RPBE run on PtNiGe2 [Pmc21] (remark: doubtful: it includes the strain energy of another functional's geometry) finished: E_f = -0.21 eV/atom
DFT (r2SCAN) run on Mg3Zn5S8 [Pm], -1% biaxial strain in the (100) plane finished: longest Zn bond length in the first coordination shell = 2.374 Å, ε_⊥ (normal to the (100) plane) = 0.908 %